When an O vacancy near the o-Hf₀.₅Zr₀.₅O₂(100)/a-SiO₂ interface (5.0 Å into the amorphous SiO2 from interface 1, total charge 0, reaction: Si-Si + a free H atom → Si• + H-Si, or a bridge of H) is calculated with r2SCAN meta-GGA (remark: one path at one site in one model; may include a change elsewhere in the stack; the start is hardly a minimum; only H's modes are counted; not checked against measurements), the zero-point correction to the forward barrier (with hydrogen) is -0.001 eV, the zero-point correction to the forward barrier (with deuterium) is -0.001 eV, the zero-point correction to the reverse barrier (with hydrogen) is -0.210 eV, the zero-point correction to the reverse barrier (with deuterium) is -0.148 eV, the zero-point correction to the reaction energy (with hydrogen) is 0.209 eV and the zero-point correction to the reaction energy (with deuterium) is 0.148 eV.

When an O atom (bonded to 2 In and 1 Ga; 2.99 Å from the defect) at interstitial H (charge -1; as H on metal; nearest metals In at 1.8 Å, In at 2.0 Å, In at 2.9 Å, In at 3.0 Å and Ga at 3.0 Å) in non-crystalline In–Ga–Zn oxide with [In]:[Ga]:[Zn] = 4:1:1 is calculated with HSE06 on r2SCAN geometries (remark: such values missed their lab check; a learned potential made the glass; usually not the lowest form at this charge), the quadrupole coupling C_Q of ¹⁷O is 5.78 MHz.

When RhCl₂* + H* → RhCl* + HCl* on RhAl(110) (Al/Rh termination) is calculated with rev-vdW-DF2 (remark: this method missed its lab check; only an estimate, as no saddle converged; the top lies below the separated reactants or products), the activation barrier from the separately adsorbed reactants is 1.72 eV.

We ran rev-vdW-DF2//r2SCAN+rVV10 on phenol adsorbed on SiOCH model surface of methylated a-SiO₂ (2.8 Si-CH₃/nm², 1.4 OH/nm²) (1.45 nm² cell) (remark: not checked against measurements; one patch of a glass that a learned potential made; the slab may have a lower form) and found that its molecular adsorption energy (negative if bound) is -0.80 eV.

When nickel cluster (n = 3) on a bare InP(110) substrate (lowest form found, including any reaction with the surface) is calculated with r2SCAN+rVV10 (remark: an atom lies within the surface; it reacts with the surface, and a lower structure may well be missing), the shortest Ni-Ni distance within the cluster is 2.45 Å, the shortest distance to a surface P atom is 2.16 Å, the net Bader charge on the cluster is 0.17 e, the net Hirshfeld spin moment on the cluster is 0.0 μB and the adhesion energy against the free cluster frozen in this shape (positive if bound) is 9.20 eV.

We ran HSE06 hybrid DFT on the point defect Oᵢ in rutile stannic oxide (charge +1, spin 1/2, about C1 symmetry, nucleus: Sn with 6 O at 1.96 to 2.11 Å, 2.11 Å from the atom with the most spin) and found that its net spin on the atom (in its Voronoi cell) is 0.000 electrons, its net s spin on the atom (in its PAW sphere) is -0.001 electrons, its net p spin on the atom (in its PAW sphere) is -0.001 electrons, its net d spin on the atom (in its PAW sphere) is 0.002 electrons and its net f spin on the atom (in its PAW sphere) is 0.001 electrons.

We ran HSE06 at r2SCAN's lattice on the point defect Si_Ga in wurtzite gallium(III) nitride (P6₃mc) (charge +1, C3v symmetry) and found that its mean distance from Si to 4 N neighbours (for the defect's Si) is 1.783 Å.

We ran binary-encounter-Bethe (BEB) theory on Hartree-Fock orbitals with an ωB97M-V threshold on gaseous Si(NH3) (name: amminesilicon) (remark: not checked against measurements) and found that its peak total electron-impact ionization cross section is 8.67 Å² and its electron energy at the peak of the ionization cross section is 48 eV.

We ran r2SCAN molecular dynamics on the recoil ejection of Cl from the surface of Si(100)-2×1 passivated with one OH/H pair per dimer, OH aligned along one side of the row, after OH-to-Cl exchange at 2.5 nm⁻² (kick along the outward normal to the Cl atom, which has 1 Cl-Si bond to the surface and lies 0.16 Å below the highest atom, 1.18 nm² cell at 0 K) (remark: this method missed its lab check on differences between elements' cohesive energies) and found that its threshold recoil energy is 4.96 eV and its ratio of the threshold recoil energy to the frozen-atom removal energy is 1.21.

When Si(CH₃)(OH)₂–OH + HF₂⁻(aq) (Si–O cleavage, low-k SiCOH cluster model) (3 further explicit waters, etchant at 1 mol/L, associative path) is calculated with LC-ωPBE-D3(BJ)/SMD//B3LYP-D4 (remark: this method missed its lab check), the Gibbs energy barrier at 25 °C (largest rise from the reactants or any minimum reached first) is 70.9 kJ/mol and the log10 of the Eyring rate per bond in s⁻¹ (25 °C, 1 mol/L of etchant) is 0.4.

When the reaction cyclo[C(CH3)N(CH3)SiN(CH3)]* → SiN(C(CH3)(NCH3))(CH3)* on Ru(10-11) is calculated with harmonic transition-state theory on rev-vdW-DF2 (remark: this method missed its lab check on barriers), the log10 of the forward rate constant in s⁻¹ (200 °C) is 11.4, the log10 of the forward rate constant in s⁻¹ (300 °C) is 11.7, the log10 of the forward rate constant in s⁻¹ (400 °C) is 11.9 and the log10 of the backward rate constant in s⁻¹ (300 °C) is 5.7.

We ran scalar-relativistic CCSD(T) on the isolated neutral Li–Xe diatomic system (lowest electronic state found, relative to the separate atoms) (remark: not checked against measurements) and found that its interaction energy (2.8 Å apart) is 0.174 eV, its interaction energy (3 Å apart) is 0.121 eV, its interaction energy (3.25 Å apart) is 0.080 eV and its interaction energy (3.5 Å apart) is 0.050 eV.

When the aqueous equilibrium [Sn(H2O)5]²⁺ + Cl⁻ ⇌ [SnCl(H2O)3]⁺ + 2 H2O is calculated with r2SCAN-D4/SMD//B3LYP-D4 with no outer waters (remark: the same calculation in ωB97M-V/SMD missed its lab check; the method's mean absolute error on like measurements is 8.8 log units), the log10 of the binding constant at 25 °C is 13.5.

We ran r2SCAN with a full core hole on an O atom (neighbours Ga at 1.88 Å (which has 4 O), Zn at 2.02 Å (4 O), In at 2.15 Å (6 O), Zn at 2.19 Å (5 O)) in amorphous In-Ga-Zn oxide (In:Ga:Zn = 5:1:6) (defect-free, quenched sample 2, 1 eV broadening, energy scale calibrated to ZnO's measured peak) (remark: not checked against measurements; a learned potential made the glass) and found that its peak cross-section of the O K-edge absorption (1st of 2 peaks) is 1.13 Mb and its peak cross-section of the O K-edge absorption (2nd of 2 peaks) is 0.90 Mb.

When the reaction Al* + 3 F* + CO(g) → Al vacancy + AlF3(CO)(g) at a top Al atom (originally bonded to 2 O and 2 F) on non-crystalline Al₂O₃ with 7.2 F atoms per square nanometre (1.11 nm² cell) is calculated with rev-vdW-DF2//r2SCAN+rVV10 (remark: not checked against measurements; one patch of a glass that a learned potential made; the surface is metastable, as it has a lower form), the overall reaction energy per atom removed is 2.12 eV.

When the point defect Siᵢ in 4H-silicon carbide (P6₃mc) (4H polytype, charge +2, C3v symmetry) is calculated with PBEsol at r2SCAN's lattice, the mean distance from Si to 3 C neighbours (for the defect's Si) is 1.865 Å.

We ran r2SCAN-D4//ωB97X-D3(BJ) on the gas-phase ion-pair formation e⁻ + BMe2(OSiMe3) → BMe(OSiMe3)⁺ + CH3⁻ + e⁻ (remark: not checked against measurements) and found that its thermochemical threshold energy at 0 K is 9.30 eV.

We ran PBEsol on r2SCAN+rVV10 geometries on Gd dopant on the Hf site at the 180° (010) domain wall in orthorhombic Pca2_1 HfO₂ (with the tetragonal pattern reversed and the polar layers in register, which is locally Pbca, charge -1, defect at (0, 0, 0) of the non-polar parent's cell, one defect per 53 Å² of wall, wall moving with oxygen staying in its cation tetrahedron) (remark: not checked against measurements; uncorrected for its images' field, which can attract the wall) and found that its barrier for the wall to step through the defect (easier direction) is 1.788 eV, its barrier for the wall to step through the defect (harder direction) is 1.840 eV, its highest overall climb for the wall to pass the defect (easier direction) is 2.113 eV and its highest overall climb for the wall to pass the defect (harder direction) is 2.156 eV.

When the P21/c monoclinic phase of Hf₀.₅Zr₀.₅O₂ with Lu dopants at 18.8% of cation sites and charge-neutralizing O vacancies at 4.69% of sites (stress-free, one quasi-random Hf13Zr13Lu6O61 cell) is calculated with DFT-LDA (remark: not checked against measurements), the mean optical permittivity is 4.91.

We ran r2SCAN meta-GGA on an O atom (bonded to 3 Ga; 2.43 Å from the defect) at interstitial H (charge -1; as H on metal; nearest metals Zn at 1.6 Å, Ga at 1.8 Å, Ga at 2.7 Å, Ga at 3.4 Å and Ga at 3.4 Å) in non-crystalline In–Ga–Zn oxide with [In]:[Ga]:[Zn] = 1:4:1 (remark: such values missed their lab check; a learned potential made the glass; usually not the lowest form at this charge) and found that its quadrupole coupling C_Q of ¹⁷O is 5.52 MHz and its field-gradient asymmetry η is 0.32.

We ran r2SCAN+rVV10 with PBEsol's Born charges and ε∞ on NaTaO₃ (perovskite) ((001) film at +3% biaxial strain, space group Cc, pseudocubic axes a ≤ b, single domain at 0 K and fixed strain) (remark: this method missed its lab check; the cell is polar, so this may be a frozen ferroelectric's response; the soft mode is very sensitive to the pseudopotentials) and found that its mean static permittivity is 61.3, its static permittivity normal to the film is 48.3, its static permittivity along a is 65.3, its static permittivity along b is 70.3 and its static permittivity along c is 48.3.

When the band of the N-H stretch of hydrogen-bonded NH2 bonded to Si (one mode per cell) at the reacting site after the step N-H* + Hf(NEtMe)4 → N-Hf(NEtMe)3* + HNEtMe on β-Si₃N₄(0001) surface terminated with 6.0 NH₂ and 6.0 NH per nm² (1.5 nm² cell) is calculated with r2SCAN+rVV10 (remark: not checked against measurements; the product may have lower forms), the infrared intensity (per cell, field normal to the surface) is 75 km/mol.

We ran PBEsol ΔSCF on r2SCAN+rVV10 geometries on a Mo atom (bonded to 2 O and 2 Cl, and to Co of the surface) of intact adsorbed MoO2Cl2 on pristine Co(0001) (coverage 1.19 per nm²) (remark: its lab check passed, but had no case like this; partly dissociated, with a bond stretched by over 18%; its calibration, in a metal, may not carry over; at best metastable, as a reacted form is lower; about the mean of a spin-split line; less sure for a transition metal in a compound) and found that its core-level Mo 3d5/2 binding energy (from the Fermi level, calibrated to one measured line) is 229.20 eV.

We ran ωB97X-D3(BJ) on gaseous AlH2(OSiMe3)⁻ (doublet, anion of: dihydrido(trimethylsiloxo)aluminium) and found that its Hirshfeld charge on the Al atom is -0.03 e, its Hirshfeld charge on each lone H on the central Al is -0.24 e, its Hirshfeld charge on the trimethylsiloxo ligand is -0.49 e, its Hirshfeld spin population on the Al atom is 0.81, its Hirshfeld spin population on each lone H on the central Al is 0.06 and its Hirshfeld spin population on the trimethylsiloxo ligand is 0.08.

When brittle cleavage along a (111) sheet of Y solutes occupying Al lattice sites in aluminum (Fm3̄m) (3.63 Y per nm² or 1 per 4 primitive cells of the plane, neutral cell, cut between atomic planes 2.30 Å apart, with Y on the relaxed surface after cleaving) is calculated with r2SCAN meta-GGA, the work function (of the face with Y) is 2.8 eV.

When O interstitial in a monoclinic HfO₂(010) stack sandwiched between TiN(001) electrodes, with 7.5 more O atoms per nm² (in the electrode's outer plane at interface 1, 9.4×10¹³ per cm²) is calculated with GGA-PBEsol (remark: one site in one model; the defect moves or rebonds away from this site; includes a wider rearrangement of the stack; only its sign was checked against measurements), the shift of the electron barrier (positive if the effective work function rises) is -0.01 eV.

We ran LAK on r2SCAN geometries on a Zn atom (bonded to 4 O; 3.67 Å from the defect) at an O vacancy holding one H (charge -1; as H on metal; the missing O was bonded to 2 In and 1 Zn; nearest metals In at 1.6 Å, In at 2.1 Å, In at 2.2 Å, Zn at 2.6 Å and Zn at 3.1 Å) in amorphous In-Ga-Zn oxide (In:Ga:Zn = 3:1:1) (remark: such values missed their lab check; a learned potential made the glass; it may ionize in a larger cell; metals trap two of the electrons, and in HSE06 such forms are almost never as stable as charge +1) and found that its quadrupole coupling C_Q of ⁶⁷Zn is 19.8 MHz.

When Cu segregant at the coincidence interface between Mo(110) and β-Si₃N₄(0001) (one solute atom per 1.05 nm², matched at 15:2 surface cells, rotated by 19.5°, Si3N4 strained by 3.6% and 1.5%) is calculated with GGA-PBEsol (remark: not checked against measurements; an idealized interface, with no sites tried inside the Si3N4), the segregation energy from a substitutional site in bulk Mo (negative if bound) (most stable site) is -1.21 eV.

We ran a collision-limit estimate on ωB97M-V//PBE0-D3(BJ) with Lindemann falloff on the gas-phase reaction Si(CH3)3(N(C(CH3)(NCH3))(CH3)) → Si(CH3)3(N(C(CH3)(N))(CH3)) + CH3 (remark: not checked against measurements) and found that its log10 of an upper bound on the rate constant in s⁻¹ (300 °C, in 100 Pa of N2) is -10.5.

When a near-interface Si DB (back bonds to 2 Si + 1 O) in HfO₂/SiO₂/Si(001) model 2 (0.5 Å into the Si from interface 1, the upper (001) face of Si against SiO2, total charge +1, reaction: Si-H + H on an anion → bare Si + H2) is calculated with HSE06 hybrid DFT (remark: one path at one site in one model; the reactants have a lower arrangement; this method missed its lab check), the forward barrier is 0.85 eV and the reaction energy (final less initial state) is 0.13 eV.

We ran ωB97X-D3(BJ) on gaseous WCp(CO)2⁺ (singlet, cation of: dicarbonyl(cyclopentadienyl)tungsten) (remark: a ground state's spin is unsure) and found that its Hirshfeld charge on the W atom is 0.50 e, its Hirshfeld charge on the cyclopentadienyl ligand is 0.37 e and its Hirshfeld charge on each carbonyl ligand is 0.06 e.

When an O atom (bonded to 2 In and 1 Ga at 1.85 to 2.09 Å) in amorphous InGaZnO4 of low density (5.53 g/cm³) (defect-free, quenched sample 3) is calculated with LAK on r2SCAN geometries (remark: such values missed their lab check; a learned potential made the glass), the quadrupole coupling C_Q of ¹⁷O is 5.83 MHz.